Cd$_{2}$TaNbO$_{7}$ [No. 8] by DFT-HSE06 (remark: doubtful: it includes the strain energy of another functional's geometry) => energy of mixing from Cd2Nb2O7 and Cd2Ta2O7 in the C2/m structure -0.157 meV/atom